DFT results

According to r²SCAN, Ti4FeNi3Pb3Bi in #160 has a density of 9.47 g/cm³, an energy above competing phases of 57 meV/atom, a cohesive energy of 4.23 eV/atom and a states at Fermi level of 0.16 per eV per atom.
According to r2SCAN+rVV10, TiRu2P3 in #14 (nonmagnetic calculation) has a density of 6.74 g/cm³ and a cohesive energy of 5.58 eV/atom.
According to r2SCAN+rVV10, BiNbO3 in #2 has a density of 7.30 g/cm³, an energy above competing phases of 43 meV/atom, a cohesive energy of 5.84 eV/atom and a states at Fermi level of 0.03 per eV per atom.
According to GGA-PBEsol, HfTiMn3SiH3 in #160 has a density of 8.08 g/cm³, an energy above competing phases of 39 meV/atom and a states at Fermi level of 0.47 per eV per atom.
According to r²SCAN, Nb4MoN3 in #107 has a density of 8.56 g/cm³, an energy above competing phases of 122 meV/atom, a cohesive energy of 6.66 eV/atom and a states at Fermi level of 0.29 per eV per atom.
At the r²SCAN level, W2Fe3Co in #166 shows a density of 13.00 g/cm³, an energy above competing phases of 216 meV/atom, a cohesive energy of 5.65 eV/atom and a states at Fermi level of 1.16 per eV per atom.
At the r²SCAN level, NiZrN2 in Cmcm shows a density of 6.29 g/cm³ and a cohesive energy of 5.98 eV/atom.
According to r2SCAN+U, Na3Ru3Mo5O24 in #1 has a density of 4.76 g/cm³.
At the r2SCAN+U level, Na2CuO2 in #36 shows a density of 3.88 g/cm³ and an energy above competing phases of -10 meV/atom.
According to r2SCAN+rVV10, ZnRuF7 in P-3 has a density of 4.42 g/cm³, an energy above competing phases of -27 meV/atom and a cohesive energy of 3.81 eV/atom.
At the r2SCAN+rVV10 level, Cr2SiSe5 in P-1 shows a density of 4.71 g/cm³ and a cohesive energy of 3.90 eV/atom.
According to r²SCAN, Zn3InAlN4 in #61 has a density of 5.99 g/cm³, an energy above competing phases of 44 meV/atom and a cohesive energy of 3.64 eV/atom.
At the r²SCAN level, CuGa3O6 in #146 shows a density of 6.37 g/cm³, an energy above competing phases of 51 meV/atom and a cohesive energy of 4.62 eV/atom.
At the r2SCAN+rVV10 level, KIn4As3 in #164 shows a density of 5.11 g/cm³, an energy above competing phases of 69 meV/atom, a cohesive energy of 2.92 eV/atom and a states at Fermi level of 0.12 per eV per atom.
At the r2SCAN+rVV10 level, Ru2P2S in #36 shows a density of 6.62 g/cm³, an energy above competing phases of 257 meV/atom, a cohesive energy of 5.19 eV/atom and a states at Fermi level of 0.05 per eV per atom.
At the r²SCAN level, B2 TiZn in #221 shows a density of 6.18 g/cm³, an energy above competing phases of 33 meV/atom, a cohesive energy of 3.31 eV/atom and a states at Fermi level of 0.23 per eV per atom.
At the r2SCAN+U level, SrCrO3 in C2221 shows a density of 5.28 g/cm³.
At the r²SCAN level, Zr2AuIn2 in #131 shows a density of 8.96 g/cm³, an energy above competing phases of 62 meV/atom, a cohesive energy of 4.40 eV/atom and a states at Fermi level of 0.28 per eV per atom.
At the r2SCAN+rVV10 level, LaSnTaO6 in P21/m shows a density of 7.49 g/cm³, an energy above competing phases of 16 meV/atom and a cohesive energy of 6.70 eV/atom.
According to r²SCAN, Ag4RuO5 in #2 has a density of 7.51 g/cm³, an energy above competing phases of 15 meV/atom and a cohesive energy of 3.66 eV/atom.
According to r2SCAN+rVV10, Mo4Te3 in #12 has a density of 7.55 g/cm³, an energy above competing phases of 81 meV/atom, a cohesive energy of 4.64 eV/atom and a states at Fermi level of 0.34 per eV per atom.
According to r2SCAN+rVV10, CoSc2Se4 in #227 has a density of 4.75 g/cm³ and a cohesive energy of 4.92 eV/atom.
According to r²SCAN, Sr2MoOS3 in #71 has a density of 4.36 g/cm³, an energy above competing phases of 144 meV/atom, a cohesive energy of 4.94 eV/atom and a states at Fermi level of 0.09 per eV per atom.
According to GGA-PBEsol, LaFeCoP2 in #119 has a density of 6.84 g/cm³, an energy above competing phases of -16 meV/atom and a states at Fermi level of 0.46 per eV per atom.